Relaxed structures from a DFT study of these cases:
- Si on Ga's site with added H near the interface of Si3N4 on the polar faces of GaN
- Si on Ga's site near the interface of Si3N4 on the polar faces of GaN

They can include metastable forms and reference structures, such as a clean host or a free molecule. Learned potentials proposed many of the starting structures, and made any amorphous part.

A periodic cell (Ga74H21N146Si51, net moment 1 μB), relaxed in r2SCAN:
292
Lattice="11.4786 0 0 -0.4415 11.4701 0 -0.2932 -0.2245 23.9293" pbc="T T T"
H 7.259 10.284 0.031
N 10.161 1.227 0.442
N 0.035 6.628 0.537
N 9.181 4.405 0.689
N 6.99 1.964 0.795
N 3.835 2.713 0.84
N 0.758 3.567 0.838
N 6.131 4.979 0.768
N 2.163 8.856 0.843
N 10.539 9.636 0.778
N 4.3 11.088 0.781
N 1.683 0.428 0.852
N 3.053 5.778 0.874
N 8.297 7.353 0.923
N 5.266 8.078 0.9
N 7.419 10.399 1.021
Ga 8.737 2.494 1.248
Ga 10.132 7.836 1.318
Ga 9.235 10.972 1.319
Ga 6.527 0.271 1.442
Ga 0.399 1.679 1.359
Ga 5.689 3.168 1.408
Ga 10.948 4.878 1.422
Ga 4.751 6.26 1.415
Ga 1.777 7.028 1.369
Ga 0.836 10.18 1.395
Ga 3.372 0.9 1.456
Ga 2.58 4.084 1.465
Ga 7.844 5.56 1.464
Ga 3.917 9.337 1.492
Ga 6.999 8.61 1.571
N 0.353 1.744 3.339
N 8.795 2.499 3.269
N 10.103 7.844 3.286
N 9.225 10.925 3.312
N 6.532 0.193 3.398
N 3.47 0.945 3.409
N 5.652 3.26 3.37
N 2.567 4 3.408
N 10.966 4.841 3.353
N 7.877 5.556 3.394
N 4.809 6.315 3.388
N 1.68 7.088 3.368
N 3.911 9.361 3.414
N 0.803 10.117 3.381
N 7.011 8.603 3.482
Ga 1.676 0.451 3.987
Ga 10.091 1.233 3.99
Ga 7.011 1.994 3.958
Ga 3.898 2.733 4.029
Ga 0.801 3.51 3.999
Ga 9.208 4.258 3.98
Ga 6.099 5.029 4.02
Ga 3.018 5.803 3.982
Ga -0.069 6.614 4.008
Ga 8.371 7.337 4.01
Ga 2.125 8.862 4.022
Ga 10.522 9.622 3.97
Ga 7.453 10.429 4.007
Ga 5.229 8.078 4.059
Ga 4.343 11.157 4.055
N 7.005 1.987 5.93
N 9.214 4.264 5.933
N 1.666 0.441 5.964
N 10.099 1.192 5.958
N 3.897 2.744 5.981
N 0.797 3.531 5.957
N 6.125 5.051 5.964
N 2.997 5.813 5.95
N -0.176 6.688 6.008
N 8.49 7.383 6.002
N 5.252 8.089 5.994
N 2.139 8.875 5.971
N 10.494 9.489 5.989
N 7.454 10.413 5.959
N 4.341 11.158 5.999
Ga 6.555 0.212 6.604
Ga 3.439 0.961 6.625
Ga 0.375 1.734 6.631
Ga 8.762 2.473 6.588
Ga 5.674 3.246 6.595
Ga 2.572 4.024 6.608
Ga 10.959 4.791 6.601
Ga 7.899 5.542 6.571
Ga 4.776 6.301 6.605
Ga 1.707 7.104 6.603
Si 10.1 7.866 6.595
Ga 7.017 8.637 6.586
Ga 3.909 9.372 6.616
Ga 0.816 10.133 6.634
Ga 9.207 10.891 6.621
N 10.104 7.887 8.377
N 8.758 2.491 8.539
N 5.665 3.237 8.545
N 10.989 4.79 8.543
N 7.878 5.562 8.499
N 4.783 6.289 8.548
N 1.714 7.09 8.535
N 6.999 8.626 8.519
N 6.546 0.193 8.563
N 3.442 0.965 8.579
N 0.387 1.728 8.601
N 2.575 4.018 8.563
N 3.894 9.356 8.553
N 0.817 10.144 8.594
N 9.214 10.901 8.571
Ga 9.201 4.291 9.132
Ga -0.052 6.594 9.118
Ga 8.328 7.349 9.1
Ga 5.232 8.08 9.146
Ga 10.087 1.226 9.203
Ga 6.99 1.978 9.194
Ga 3.896 2.749 9.222
Ga 6.122 5.015 9.16
Ga 3.012 5.797 9.205
Ga 2.139 8.86 9.232
Ga 7.439 10.4 9.198
Ga 4.317 11.142 9.183
Ga 1.706 0.445 9.293
Ga 0.834 3.51 9.25
Ga 10.548 9.682 9.271
N -0.069 6.645 11.032
N 8.36 7.381 11.009
N 10.064 1.24 11.14
N 9.198 4.339 11.051
N 6.143 4.988 11.108
N 3.002 5.803 11.147
N 5.25 8.046 11.078
N 4.276 11.094 11.118
N 6.993 1.961 11.16
N 3.897 2.759 11.177
N 0.827 3.531 11.243
N 2.151 8.833 11.183
N 7.43 10.394 11.159
N 1.719 0.43 11.276
N 10.557 9.735 11.295
Ga 10.959 4.872 11.646
Ga 6.476 0.155 11.72
Ga 8.773 2.562 11.702
Ga 7.874 5.626 11.708
Ga 4.796 6.252 11.708
Ga 10.094 7.902 11.734
Ga 7.005 8.586 11.698
Ga 5.67 3.22 11.781
Ga 1.672 7.054 11.811
Ga 3.937 9.283 11.758
Ga 3.493 0.967 11.871
Ga 0.349 1.713 11.86
Ga 2.603 4.053 11.929
Ga 9.129 10.996 11.873
Ga 0.932 10.104 12.014
H 0.203 1.535 13.398
H 3.792 1.13 13.456
N 6.102 -0.015 13.55
N 8.946 2.949 13.552
N 10.796 5.203 13.579
N 8.087 5.778 13.624
N 5.013 6.098 13.603
N 9.999 7.822 13.627
N 6.986 8.275 13.586
N 1.401 7.125 13.735
N 4.061 8.677 13.746
N 2.952 4.272 13.802
N 9.024 -0.006 13.944
N 5.58 3.134 13.866
H -0.01 4.538 13.995
N 1.571 9.81 13.964
H 6.551 3.378 14.092
Si 9.152 4.572 14.077
Si 8.402 7.419 14.148
H 4.266 9.614 14.129
Si 5.498 7.605 14.194
Si -0.217 6.836 14.265
H 0.445 2.66 14.448
Si 4.559 4.644 14.357
Si 2.385 8.331 14.483
H 9.323 10.966 14.489
Si 5.584 1.32 14.569
Si 6.958 11.173 14.624
Si 8.83 1.712 14.715
N 0.55 3.399 15.15
N 7.248 1.372 15.278
Si 2.175 3.899 15.269
Si 0.895 10.592 15.255
N 1.519 0.8 15.506
N 9.205 4.33 15.745
N 10.67 10.638 15.679
N 3.367 2.729 15.849
N 4.651 0.446 15.905
N 10.094 1.834 15.912
N 5.696 7.641 15.906
N 8.47 7.855 15.855
N 6.588 10.166 15.929
N -0.386 6.785 16.014
N 4.711 4.824 16.089
Si 10.613 3.457 16.172
N 2.805 8.033 16.171
Si -0.105 0.8 16.281
Si 3.019 1.167 16.281
H 9.046 5.119 16.357
N 1.954 5.248 16.399
Si 7.039 8.582 16.443
Si 9.806 7.58 16.898
Si 4.376 7.918 16.901
N 1.29 10.022 16.898
Si 5.269 10.855 16.92
Si 4.539 3.332 16.981
H 6.419 2.047 17.061
Si 3.449 5.385 17.204
Si 0.501 5.746 17.153
Si -0.363 10.192 17.3
N 4.249 9.567 17.532
N 11.072 4.204 17.613
Si 2.511 9.159 17.603
N 5.695 2.35 17.72
H 6.81 6.038 17.838
N 2.592 1.343 17.929
N 10.303 8.91 17.941
N -0.145 0.31 18.004
N 9.397 6.429 18.088
N 4.066 6.689 18.102
N 6.854 0.111 18.174
N 3.497 3.992 18.199
N 7.088 8.758 18.155
H 2.046 0.601 18.342
H 8.744 2.132 18.645
N 0.605 6.741 18.588
Si 7.927 5.984 18.796
Si 2.671 2.722 18.937
Si 7.373 10.352 18.882
N 9.641 2.198 19.119
Si 10.061 3.879 19.051
Si 5.916 1.265 19.152
N 8.354 4.418 19.337
N 2.109 8.842 19.337
Si 10.362 0.678 19.418
Si 10.567 6.505 19.373
N 8.979 10.664 19.505
Si 10.111 9.289 19.646
Si 6.503 8.117 19.722
Si 4.278 6.268 19.826
Si 1.607 7.26 19.941
N 4.977 -0.072 19.954
N 1.295 3.019 19.963
N 3.809 2.295 20.126
N 10.928 4.97 20.076
N 5.428 4.894 20.17
N 7.499 6.852 20.25
N 2.566 5.851 20.271
N 9.899 7.764 20.32
N 4.895 7.915 20.275
N 6.64 9.746 20.32
N 6.399 2.466 20.37
Si 7.115 4.03 20.438
N 2.142 0.311 20.51
Si 1.125 4.645 20.612
N -0.028 9.881 20.6
Si 1.718 10.056 20.585
Si 3.775 0.734 20.798
Si 4.895 3.36 20.758
Si 4.78 9.729 20.805
N 10.988 0.931 21.132
Si 1.129 1.591 21.054
H -0.387 10.696 21.114
Si 8.694 7.366 21.473
H 0.166 8.225 21.521
N 0.707 7.361 21.56
N 3.137 9.868 21.678
Si 7.259 10.088 21.919
N 8.362 0.279 22.147
N 7.363 4.296 22.177
N 0.775 4.822 22.321
N 8.203 8.739 22.324
N 4.517 3.631 22.417
N 9.548 6.021 22.364
N 5.529 10.14 22.408
H 7.561 0.82 22.496
N 4.076 0.932 22.475
Si 9.804 1.251 22.499
N 1.672 2.293 22.54
N 10.119 3.029 22.522
H 5.494 6.115 22.567
Si -0.16 6.231 22.645
Si 8.968 4.392 22.839
Si 5.787 4.717 22.946
Si 3.426 2.4 23.047
Si 0.378 3.346 23.044
Si 4.049 10.82 22.96
H 1.923 8.631 23.749
H 10.184 9.411 23.685
H 7.934 7.283 23.842
H 5.019 7.912 23.81

A periodic cell (Ga74H21N146Si51, charge +1), relaxed in r2SCAN:
292
Lattice="11.4786 0 0 -0.4415 11.4701 0 -0.2932 -0.2245 23.9293" pbc="T T T"
H 7.253 10.292 0.038
N 10.153 1.233 0.456
N 0.027 6.63 0.55
N 9.178 4.408 0.7
N 6.987 1.969 0.811
N 3.832 2.716 0.846
N 0.754 3.571 0.846
N 6.125 4.985 0.774
N 2.158 8.859 0.85
N 10.533 9.64 0.787
N 4.296 11.093 0.787
N 1.677 0.433 0.866
N 3.047 5.782 0.887
N 8.293 7.357 0.931
N 5.262 8.083 0.907
N 7.414 10.403 1.029
Ga 8.734 2.5 1.249
Ga 10.126 7.84 1.321
Ga 9.229 10.975 1.322
Ga 6.521 0.274 1.444
Ga 0.394 1.685 1.362
Ga 5.683 3.175 1.409
Ga 10.945 4.881 1.425
Ga 4.747 6.264 1.415
Ga 1.771 7.032 1.372
Ga 0.831 10.184 1.397
Ga 3.369 0.904 1.457
Ga 2.576 4.085 1.467
Ga 7.838 5.563 1.466
Ga 3.912 9.342 1.495
Ga 6.995 8.615 1.573
N 0.347 1.748 3.346
N 8.792 2.502 3.276
N 10.098 7.848 3.293
N 9.22 10.928 3.318
N 6.527 0.196 3.404
N 3.465 0.949 3.413
N 5.648 3.265 3.375
N 2.562 4.004 3.414
N 10.961 4.846 3.358
N 7.873 5.559 3.4
N 4.805 6.319 3.392
N 1.674 7.092 3.375
N 3.906 9.364 3.418
N 0.797 10.12 3.386
N 7.007 8.606 3.487
Ga 1.671 0.455 3.986
Ga 10.087 1.235 3.993
Ga 7.005 1.997 3.955
Ga 3.894 2.736 4.029
Ga 0.797 3.515 3.999
Ga 9.204 4.262 3.98
Ga 6.093 5.033 4.02
Ga 3.014 5.807 3.98
Ga -0.074 6.619 4.011
Ga 8.365 7.339 4.011
Ga 2.121 8.866 4.023
Ga 10.518 9.626 3.97
Ga 7.447 10.432 4.007
Ga 5.224 8.082 4.059
Ga 4.338 11.161 4.056
N 7.001 1.99 5.93
N 9.208 4.268 5.934
N 1.66 0.444 5.965
N 10.093 1.195 5.961
N 3.89 2.748 5.982
N 0.79 3.535 5.958
N 6.119 5.054 5.964
N 2.991 5.817 5.95
N -0.182 6.692 6.012
N 8.485 7.386 6.005
N 5.246 8.092 5.995
N 2.132 8.879 5.972
N 10.487 9.494 5.99
N 7.449 10.417 5.96
N 4.335 11.162 6
Ga 6.549 0.216 6.603
Ga 3.434 0.964 6.624
Ga 0.369 1.739 6.631
Ga 8.756 2.477 6.588
Ga 5.668 3.249 6.594
Ga 2.567 4.028 6.607
Ga 10.953 4.794 6.602
Ga 7.892 5.545 6.571
Ga 4.77 6.304 6.604
Ga 1.702 7.108 6.604
Si 10.095 7.872 6.598
Ga 7.011 8.641 6.586
Ga 3.903 9.375 6.616
Ga 0.811 10.136 6.633
Ga 9.2 10.894 6.622
N 10.099 7.894 8.38
N 8.753 2.493 8.536
N 5.66 3.239 8.541
N 10.983 4.792 8.54
N 7.873 5.565 8.495
N 4.778 6.29 8.545
N 1.708 7.092 8.533
N 6.993 8.629 8.517
N 6.541 0.196 8.56
N 3.436 0.966 8.575
N 0.381 1.73 8.597
N 2.569 4.021 8.56
N 3.888 9.358 8.55
N 0.809 10.143 8.59
N 9.208 10.903 8.57
Ga 9.196 4.294 9.133
Ga -0.057 6.596 9.119
Ga 8.321 7.351 9.101
Ga 5.226 8.082 9.146
Ga 10.081 1.229 9.202
Ga 6.984 1.981 9.194
Ga 3.89 2.751 9.222
Ga 0.83 3.513 9.25
Ga 6.116 5.016 9.161
Ga 3.007 5.799 9.205
Ga 2.135 8.861 9.232
Ga 7.431 10.402 9.198
Ga 4.311 11.144 9.183
Ga 1.7 0.446 9.289
Ga 10.542 9.689 9.274
N 9.192 4.342 11.047
N -0.075 6.648 11.03
N 8.354 7.384 11.006
N 10.057 1.242 11.135
N 6.137 4.989 11.106
N 2.996 5.805 11.144
N 5.243 8.048 11.075
N 4.27 11.096 11.114
N 6.987 1.964 11.156
N 3.89 2.759 11.172
N 0.82 3.532 11.239
N 2.144 8.835 11.178
N 7.422 10.397 11.156
N 1.706 0.428 11.26
N 10.546 9.736 11.29
Ga 10.954 4.875 11.649
Ga 6.467 0.16 11.723
Ga 8.767 2.565 11.702
Ga 7.868 5.628 11.711
Ga 4.79 6.253 11.71
Ga 10.087 7.901 11.737
Ga 6.997 8.587 11.699
Ga 5.661 3.219 11.783
Ga 1.666 7.055 11.813
Ga 3.931 9.286 11.759
Ga 3.479 0.965 11.871
Ga 0.344 1.714 11.857
Ga 2.599 4.054 11.932
Ga 9.118 11.002 11.873
Ga 0.928 10.105 12.012
H 3.717 1.108 13.444
H 0.206 1.516 13.392
N 8.946 2.952 13.548
N 6.1 0.001 13.552
N 10.793 5.205 13.577
N 8.084 5.78 13.621
N 5.011 6.101 13.601
N 9.994 7.825 13.627
N 6.982 8.279 13.584
N 1.396 7.127 13.731
N 4.056 8.683 13.74
N 2.949 4.276 13.8
N 9.028 -0.012 13.927
N 5.577 3.132 13.867
H -0.015 4.54 13.997
N 1.557 9.814 13.954
H 6.55 3.384 14.087
Si 9.149 4.575 14.078
H 4.26 9.618 14.128
Si 8.398 7.422 14.15
Si 5.493 7.61 14.195
Si -0.221 6.839 14.267
Si 4.554 4.648 14.361
H 0.445 2.66 14.454
Si 2.379 8.335 14.48
H 9.325 10.963 14.482
Si 5.609 1.33 14.591
Si 6.961 11.169 14.619
Si 8.839 1.714 14.711
N 0.547 3.405 15.147
N 7.263 1.37 15.282
Si 2.172 3.904 15.27
Si 0.889 10.597 15.252
N 1.518 0.804 15.506
N 9.203 4.331 15.743
N 10.664 10.643 15.678
N 3.365 2.736 15.85
N 4.657 0.458 15.906
N 10.097 1.836 15.908
N 5.691 7.647 15.904
N 8.465 7.856 15.855
N 6.589 10.169 15.928
N -0.39 6.788 16.014
N 4.708 4.83 16.09
Si 10.611 3.461 16.174
N 2.801 8.039 16.165
Si -0.105 0.802 16.285
Si 3.018 1.174 16.282
H 9.036 5.117 16.359
N 1.95 5.254 16.398
Si 7.036 8.584 16.447
Si 9.801 7.581 16.901
Si 4.372 7.923 16.901
N 1.284 10.022 16.892
Si 5.269 10.86 16.922
Si 4.536 3.337 16.986
H 6.426 2.062 17.076
Si 3.444 5.39 17.206
Si 0.498 5.75 17.155
Si -0.369 10.193 17.299
N 4.244 9.573 17.529
N 11.07 4.207 17.615
Si 2.507 9.165 17.603
N 5.693 2.358 17.727
H 6.805 6.04 17.844
N 2.592 1.347 17.931
N 10.298 8.912 17.943
N -0.148 0.311 18.006
N 9.392 6.43 18.09
N 4.06 6.695 18.103
N 6.851 0.114 18.177
N 3.493 3.998 18.202
N 7.082 8.762 18.158
H 2.046 0.605 18.343
N 0.601 6.745 18.591
H 8.738 2.134 18.659
Si 7.923 5.986 18.8
Si 2.668 2.726 18.94
Si 7.369 10.355 18.886
N 9.64 2.2 19.124
Si 10.059 3.881 19.056
Si 5.912 1.269 19.158
N 8.352 4.421 19.343
N 2.104 8.847 19.339
Si 10.359 0.679 19.421
Si 10.562 6.507 19.375
N 8.976 10.667 19.509
Si 10.107 9.291 19.648
Si 6.498 8.119 19.724
Si 4.273 6.273 19.829
Si 1.603 7.265 19.944
N 4.975 -0.071 19.961
N 1.294 3.022 19.971
N 3.807 2.297 20.13
N 10.925 4.973 20.081
N 5.425 4.898 20.177
N 2.561 5.856 20.276
N 7.495 6.856 20.254
N 9.896 7.766 20.323
N 4.89 7.919 20.278
N 6.638 9.748 20.325
N 6.397 2.468 20.378
Si 7.112 4.033 20.443
N 2.139 0.315 20.515
Si 1.123 4.649 20.615
N -0.031 9.884 20.603
Si 1.714 10.06 20.588
Si 3.772 0.737 20.802
Si 4.892 3.364 20.763
Si 4.777 9.73 20.81
N 10.984 0.934 21.142
Si 1.126 1.594 21.06
H -0.392 10.696 21.12
Si 8.69 7.369 21.476
H 0.16 8.23 21.526
N 0.702 7.366 21.569
N 3.133 9.871 21.685
Si 7.256 10.088 21.924
N 8.359 0.28 22.156
N 7.359 4.3 22.185
N 0.772 4.826 22.328
N 8.201 8.74 22.336
N 4.513 3.635 22.424
N 9.543 6.025 22.374
N 5.527 10.14 22.416
H 7.554 0.825 22.488
N 4.072 0.936 22.482
Si 9.798 1.256 22.498
N 1.667 2.295 22.549
N 10.114 3.031 22.534
H 5.49 6.124 22.576
Si -0.165 6.235 22.647
Si 8.964 4.396 22.844
Si 5.782 4.724 22.947
Si 3.423 2.403 23.05
Si 0.375 3.35 23.048
Si 4.046 10.822 22.962
H 10.175 9.413 23.694
H 7.932 7.29 23.849
H 5.015 7.917 23.817
H 1.917 8.634 23.756

A periodic cell (Ga74H21N146Si51, charge +1), relaxed in HSE06:
292
Lattice="11.4786 0 0 -0.4415 11.4701 0 -0.2932 -0.2245 23.9293" pbc="T T T"
H 7.265 10.284 0.036
N 10.161 1.23 0.454
N 0.03 6.628 0.541
N 9.184 4.406 0.694
N 6.995 1.965 0.829
N 3.838 2.713 0.84
N 0.76 3.568 0.84
N 6.131 4.982 0.768
N 10.539 9.637 0.794
N 4.304 11.086 0.778
N 1.683 0.43 0.885
N 3.052 5.779 0.907
N 8.301 7.355 0.932
N 5.269 8.079 0.913
N 2.163 8.857 0.855
N 7.422 10.397 1.026
Ga 8.742 2.497 1.247
Ga 10.132 7.836 1.323
Ga 9.234 10.972 1.323
Ga 6.528 0.267 1.443
Ga 0.401 1.685 1.361
Ga 5.689 3.174 1.407
Ga 10.952 4.878 1.416
Ga 4.755 6.261 1.417
Ga 1.773 7.029 1.372
Ga 0.836 10.18 1.405
Ga 3.379 0.901 1.453
Ga 2.581 4.078 1.466
Ga 7.845 5.56 1.46
Ga 3.918 9.339 1.495
Ga 7.002 8.611 1.575
N 0.352 1.746 3.346
N 8.8 2.499 3.276
N 10.104 7.843 3.295
N 9.226 10.925 3.32
N 6.533 0.19 3.403
N 3.474 0.945 3.411
N 5.653 3.262 3.374
N 2.567 3.998 3.413
N 10.967 4.843 3.353
N 7.879 5.556 3.396
N 4.813 6.316 3.394
N 1.678 7.089 3.376
N 3.912 9.36 3.419
N 0.802 10.116 3.392
N 7.014 8.602 3.489
Ga 7.011 1.993 3.949
Ga 1.679 0.453 3.981
Ga 10.093 1.232 3.993
Ga 3.9 2.732 4.027
Ga 0.801 3.512 3.997
Ga 9.21 4.259 3.977
Ga 6.1 5.029 4.019
Ga 3.02 5.802 3.974
Ga -0.069 6.614 4.011
Ga 8.372 7.334 4.011
Ga 2.127 8.861 4.024
Ga 10.522 9.621 3.972
Ga 7.453 10.428 4.008
Ga 5.23 8.078 4.059
Ga 4.344 11.157 4.056
N 7.006 1.986 5.926
N 9.214 4.265 5.931
N 2.996 5.814 5.947
N 1.666 0.44 5.963
N 10.098 1.19 5.961
N 3.896 2.743 5.98
N 0.795 3.532 5.956
N 6.127 5.05 5.963
N -0.178 6.688 6.012
N 8.491 7.382 6.005
N 5.253 8.088 5.995
N 2.138 8.874 5.973
N 10.492 9.488 5.991
N 7.455 10.412 5.961
N 4.342 11.157 6
Ga 6.555 0.212 6.601
Ga 3.439 0.959 6.621
Ga 0.375 1.734 6.627
Ga 8.761 2.473 6.585
Ga 5.675 3.244 6.59
Ga 2.572 4.024 6.603
Ga 10.957 4.79 6.6
Ga 7.899 5.54 6.57
Ga 4.775 6.299 6.602
Ga 1.708 7.103 6.602
Si 10.1 7.867 6.597
Ga 7.017 8.637 6.586
Ga 3.91 9.37 6.615
Ga 0.817 10.131 6.63
Ga 9.205 10.889 6.623
N 10.104 7.889 8.378
N 8.758 2.489 8.533
N 5.666 3.234 8.538
N 10.987 4.788 8.538
N 7.879 5.559 8.495
N 4.784 6.285 8.543
N 1.713 7.087 8.531
N 6.999 8.624 8.517
N 3.894 9.352 8.549
N 6.548 0.191 8.559
N 3.443 0.96 8.573
N 0.386 1.726 8.593
N 2.575 4.016 8.556
N 0.814 10.138 8.587
N 9.213 10.898 8.57
Ga 9.201 4.289 9.131
Ga -0.052 6.591 9.116
Ga 8.326 7.345 9.098
Ga 5.231 8.076 9.144
Ga 10.086 1.225 9.197
Ga 6.989 1.976 9.191
Ga 3.896 2.746 9.217
Ga 0.836 3.51 9.244
Ga 6.121 5.011 9.159
Ga 3.013 5.794 9.203
Ga 2.14 8.856 9.228
Ga 7.436 10.397 9.198
Ga 4.318 11.139 9.181
Ga 1.706 0.441 9.282
Ga 10.547 9.684 9.271
N 9.199 4.336 11.046
N -0.071 6.643 11.027
N 8.358 7.378 11.004
N 10.062 1.238 11.131
N 6.142 4.982 11.104
N 3.002 5.802 11.143
N 5.248 8.04 11.074
N 4.279 11.087 11.112
N 6.992 1.96 11.153
N 3.895 2.754 11.168
N 0.827 3.53 11.231
N 2.148 8.83 11.174
N 7.426 10.391 11.158
N 1.711 0.421 11.252
N 10.55 9.73 11.288
Ga 10.959 4.869 11.646
Ga 6.473 0.157 11.723
Ga 8.773 2.56 11.699
Ga 7.874 5.621 11.708
Ga 4.797 6.245 11.71
Ga 10.09 7.894 11.736
Ga 7.002 8.579 11.699
Ga 0.352 1.71 11.845
Ga 5.665 3.213 11.78
Ga 1.67 7.051 11.81
Ga 3.935 9.276 11.754
Ga 3.485 0.958 11.863
Ga 2.606 4.05 11.927
Ga 9.123 10.998 11.867
Ga 0.932 10.101 12.006
H 3.709 1.099 13.44
H 0.217 1.513 13.386
N 8.952 2.948 13.544
N 6.111 0.015 13.555
N 10.802 5.198 13.575
N 8.092 5.771 13.617
N 5.019 6.087 13.601
N 9.994 7.813 13.624
N 6.984 8.265 13.583
N 1.394 7.13 13.728
N 4.058 8.671 13.736
N 2.951 4.274 13.799
N 9.032 -0.007 13.931
N 5.579 3.123 13.872
H -0.011 4.534 13.999
N 1.56 9.81 13.952
H 6.548 3.379 14.09
Si 9.161 4.569 14.072
Si 8.399 7.409 14.15
H 4.265 9.602 14.127
Si 5.496 7.598 14.192
Si -0.221 6.832 14.264
Si 4.553 4.638 14.364
H 0.459 2.653 14.465
Si 2.38 8.333 14.477
H 9.329 10.972 14.486
Si 5.622 1.337 14.598
Si 6.967 11.178 14.623
Si 8.85 1.716 14.712
N 0.557 3.402 15.151
N 7.274 1.372 15.289
Si 2.179 3.909 15.273
Si 0.899 10.595 15.252
N 1.529 0.801 15.509
N 9.213 4.324 15.736
N 10.676 10.647 15.674
N 3.371 2.74 15.847
N 4.667 0.468 15.904
N 10.112 1.836 15.904
N 5.694 7.645 15.9
N 8.467 7.849 15.853
N 6.593 10.17 15.924
N -0.392 6.781 16.01
N 4.703 4.828 16.092
Si 10.621 3.46 16.17
N 2.806 8.038 16.163
Si -0.091 0.802 16.283
Si 3.028 1.178 16.281
H 9.044 5.106 16.353
N 1.95 5.253 16.403
Si 7.038 8.584 16.438
Si 9.804 7.577 16.897
Si 4.377 7.925 16.896
N 1.288 10.019 16.888
Si 5.276 10.863 16.919
Si 4.534 3.337 16.988
H 6.418 2.051 17.074
Si 3.443 5.39 17.206
Si 0.492 5.747 17.154
Si -0.363 10.192 17.294
N 4.246 9.574 17.517
N 11.069 4.212 17.612
Si 2.512 9.16 17.594
N 5.687 2.351 17.723
H 6.81 6.046 17.847
N 2.595 1.353 17.926
N 10.301 8.909 17.933
N -0.14 0.309 18.002
N 9.401 6.427 18.089
N 4.062 6.697 18.1
N 6.844 0.115 18.175
N 3.499 4 18.206
N 7.084 8.765 18.152
H 2.048 0.612 18.336
N 0.603 6.746 18.585
H 8.742 2.141 18.684
Si 7.931 5.988 18.8
Si 2.678 2.724 18.942
Si 7.369 10.357 18.878
N 9.656 2.206 19.12
Si 10.065 3.887 19.051
Si 5.903 1.273 19.155
N 8.36 4.425 19.345
N 2.112 8.844 19.329
Si 10.368 0.68 19.417
Si 10.569 6.51 19.374
N 8.98 10.669 19.496
Si 10.11 9.294 19.634
Si 6.503 8.12 19.716
Si 4.277 6.275 19.822
Si 1.605 7.263 19.932
N 4.982 -0.073 19.958
N 1.308 3.027 19.972
N 3.822 2.286 20.123
N 10.935 4.976 20.077
N 5.428 4.901 20.184
N 7.499 6.856 20.25
N 2.565 5.859 20.269
N 9.896 7.771 20.318
N 4.897 7.922 20.268
N 6.643 9.748 20.317
N 6.402 2.476 20.368
Si 7.113 4.043 20.439
N 2.142 0.316 20.506
Si 1.131 4.656 20.611
N -0.024 9.886 20.583
Si 1.721 10.06 20.572
Si 3.776 0.725 20.802
Si 4.9 3.359 20.76
Si 4.785 9.734 20.8
N 10.993 0.933 21.14
Si 1.135 1.597 21.054
H -0.382 10.697 21.1
N 0.696 7.359 21.548
Si 8.692 7.37 21.469
H 0.15 8.218 21.496
N 3.142 9.882 21.668
Si 7.263 10.085 21.916
N 8.373 0.271 22.158
N 7.365 4.299 22.181
N 0.777 4.824 22.323
N 8.199 8.735 22.331
N 4.519 3.627 22.42
N 9.546 6.023 22.366
N 5.534 10.14 22.404
H 7.567 0.821 22.47
N 4.074 0.932 22.479
Si 9.809 1.252 22.5
N 1.674 2.294 22.545
N 10.12 3.027 22.534
H 5.488 6.116 22.573
Si -0.166 6.229 22.634
Si 8.97 4.394 22.84
Si 5.787 4.718 22.94
Si 3.427 2.4 23.044
Si 0.379 3.348 23.042
Si 4.054 10.821 22.952
H 10.184 9.41 23.704
H 5.025 7.912 23.825
H 1.919 8.635 23.763
H 7.944 7.292 23.852
